Computed values

| Formula | Symmetry | Case | Functional | Remark | Result |
|---|---|---|---|---|---|
| reaction Co(tmeda)Cl2* → Co(CH3N(CH2)CH2CH2N(CH3)CH3)Cl2* + H* on Co/Si-terminated CoSi(100) precovered with 5.1 CH3 per nm² | - | 1.56 nm² cell, tmeda: tetramethylethylenediamine | harmonic transition-state theory on optB88-vdW//rev-vdW-DF2 | the same calculation in rev-vdW-DF2 missed its lab check on clean surfaces' barriers; the barrier may be too low, as DFT didn't follow the whole path; may be too fast, as any rise to the separated fragments isn't counted | log₁₀ of the forward rate constant k$_{f}$ (s⁻¹) at 200 °C -3.6; log₁₀ of the forward rate constant k$_{f}$ (s⁻¹) at 300 °C -0.6; log₁₀ of the forward rate constant k$_{f}$ (s⁻¹) at 400 °C 1.5; decadic logarithm of the reactive sticking coefficient at 300 °C in the absence of blocking by the layer -1.7 |
| homogeneous gas-phase protolytic reaction between GeH$_{3}$OH and H$_{2}$O producing GeH$_{2}$(OH)$_{2}$ and H$_{2}$ | - | - | transition-state theory with Eckart tunneling on ωB97M-V//ωB97X-D3(BJ) | this method missed its lab check on rates | log₁₀ of the rate coefficient in cm³ molecule⁻¹ s⁻¹ at 100 °C in the high-pressure limit -35.5; log₁₀ of the rate coefficient in cm³ molecule⁻¹ s⁻¹ at 200 °C in the high-pressure limit -31.0; log₁₀ of the rate coefficient in cm³ molecule⁻¹ s⁻¹ at 300 °C in the high-pressure limit -27.9; log₁₀ of the rate coefficient in cm³ molecule⁻¹ s⁻¹ at 400 °C in the high-pressure limit -25.7 |
| a-Ga$_{2}$O$_{3}$ | - | O atom (bonded to 3 Ga; 2.64 Å from the defect) at an O vacancy holding two H (charge 0; as two H on metals; the missing O was bonded to 3 Ga; nearest metals Ga at 1.7 Å, Ga at 2.1 Å, Ga at 2.9 Å, Ga at 3.2 Å and Ga at 3.5 Å) | HSE06 on r2SCAN geometries | such values missed their lab check; a learned potential made the glass | oxygen-17 quadrupolar coupling C_Q 6.12 MHz |
| rutile TiO2 with 2 Sc for Ti and 1 O vacancy in 8 formula units | - | lowest arrangement found, (110) film clamped to the lattice of RuO2, space group Imm2, the ideal rutile cell's axes a ≤ b | LDA | not checked against measurements; for one orientation of the dopants; the film keeps a shear from its dopants' order; undoped rutile TiO2 comes out much too soft; includes local shifts around the defects | P$_{ion}$ (formal charges) 11.1 μC/cm2 |
| amorphous ternary oxide containing gallium and zinc in a mole ratio of 2 to 1 | - | O atom (of a hydroxyl; neighbours Ga at 1.92 Å (which has 4 O), Zn at 2.01 Å (4 O), Zn at 2.18 Å (4 O); H at 0.985 Å; 0.98 Å from the defect) at interstitial H (charge +1; as a hydroxyl; nearest metals Ga at 2.4 Å, Zn at 2.5 Å, Ga at 2.7 Å, Ga at 2.8 Å and Zn at 2.8 Å) | r2SCAN with half a core hole | such values missed their lab check; a learned potential made the glass | chemical shift of the O K absorption edge onset vs. the same atom with the defect absent 2.52 eV; change in oxygen K-edge X-ray absorption centroid energy from that of the same atom without the defect 1.32 eV |
| monoclinic hafnium oxide | - | C at the O position next to La at the Hf position, most stable geometry for each charge state | HSE06 | the supercell may bias an open shell's anisotropy; its two charges lie on unlike sites or axes; it may have changed its form; not checked against measurements | ε(-1/-2) − E$_{VBM}$ at -2% biaxial (001) strain 4.014 eV |
| carbon (C) | Fd$\bar{3}$m, cubic | Sn at a substitutional site next to a lattice vacancy, charge +1, spin 1/2, about C2h symmetry, nucleus: C with 3 C at 1.51 to 1.52 Å and 1 Sn at 2.10 Å, 2.85 Å from the atom with the most spin, mean of 4 alike | r2SCAN on HSE06 geometries | in a test radical the isotropic part was over 25% off the all-electron value | ¹³C isotropic hyperfine parameter a$_{iso}$ 24.0 MHz; dipolar part of the ¹³C hyperfine interaction, (A∥ − A$_{iso}$)/2 8.69 MHz |
| one W adatom at the A step of Re(0001), the step with a square microfacet | - | - | r2SCAN+rVV10 | - | total-energy difference, adatom at the base of the step minus adatom on the terrace -1.205 eV |